Computed values

## melilite-type Be2La2GeO7
DFT (r2SCAN) results
rigidity modulus: 75 GPa
elastic modulus (E): 194 GPa

## tetragonal Ti5GeSb2 [I4/mcm]
DFT (r2SCAN) results
rigidity modulus: 71 GPa
elastic modulus (E): 180 GPa

## orthorhombic Y3RbO5 [Pnma]
DFT (r2SCAN) results
rigidity modulus: 33 GPa
elastic modulus (E): 86 GPa

## tetragonal Bi2ZnCa [I4/mmm]
DFT (r2SCAN) results
rigidity modulus: 18 GPa
elastic modulus (E): 47 GPa

## hexagonal Pt5La3 [P-62m]
DFT (r2SCAN) results
rigidity modulus: 31 GPa
elastic modulus (E): 86 GPa

## cubic perovskite strontium metasilicate
DFT (r2SCAN) results
rigidity modulus: 164 GPa
elastic modulus (E): 397 GPa

## rhombohedral TiMgN2 [R32]
DFT (r2SCAN) results
rigidity modulus: 154 GPa
elastic modulus (E): 368 GPa

## monoclinic HfDyF7 [P21]
DFT (r2SCAN) results
rigidity modulus: 34 GPa
elastic modulus (E): 85 GPa

## double perovskite CaBa2TeO6
DFT (r2SCAN) results
rigidity modulus: 70 GPa
elastic modulus (E): 176 GPa

## tetragonal CuLiP [P4/nmm]
DFT (r2SCAN) results
rigidity modulus: 36 GPa
elastic modulus (E): 92 GPa

## cubic TaZr3N4 [Pm-3m]
DFT (r2SCAN) results
rigidity modulus: 155 GPa
elastic modulus (E): 394 GPa

## hexagonal Al3Zr5N [P63/mcm]
DFT (r2SCAN) results
rigidity modulus: 77 GPa
elastic modulus (E): 190 GPa

## rhombohedral Ti5Sc3N8 [R-3m]
DFT (r2SCAN) results
rigidity modulus: 193 GPa
elastic modulus (E): 466 GPa

## trigonal Bi2Mg2Ba [P-3m1]
DFT (r2SCAN) results
rigidity modulus: 24 GPa
elastic modulus (E): 59 GPa

## tetragonal BeZnS2 [I-42d]
DFT (r2SCAN) results
rigidity modulus: 50 GPa
elastic modulus (E): 126 GPa

## orthorhombic AlGaCaSe4 [Ama2]
r2SCAN+rVV10 results
rigidity modulus: 23 GPa
elastic modulus (E): 59 GPa

## tetragonal W3Ta5 [P4/mmm]
DFT (r2SCAN) results
rigidity modulus: 65 GPa
elastic modulus (E): 179 GPa

## Sc3SiTe2 [P-3m1]
r2SCAN+rVV10 results
rigidity modulus: 44 GPa
elastic modulus (E): 110 GPa

## triclinic FeHgMg14Si8O32 [P-1]
r2SCAN+U results
rigidity modulus: 76 GPa
elastic modulus (E): 190 GPa

## rhombohedral Ru2La4I [R-3m]
r2SCAN+rVV10 results
rigidity modulus: 15 GPa
elastic modulus (E): 40 GPa

## triclinic CrBi7Si8O28 [P1]
DFT (r2SCAN) results
rigidity modulus: 43 GPa
elastic modulus (E): 111 GPa

## cubic SnCa3Se4 [Pm-3m]
r2SCAN+rVV10 results
rigidity modulus: 34 GPa
elastic modulus (E): 84 GPa

## tetragonal Sc2Y2Ge2O [I4/mmm], treated as non-magnetic
DFT (r2SCAN) results
rigidity modulus: 60.4 GPa
elastic modulus (E): 150 GPa

## tetragonal ZnCd4S5 [I-4m2]
r2SCAN+rVV10 results
rigidity modulus: 19 GPa
elastic modulus (E): 51 GPa